Calculated properties

When CoNiZn2 (space group P4/mmm) is calculated with DFT (PBEsol), the bulk modulus is 181 GPa.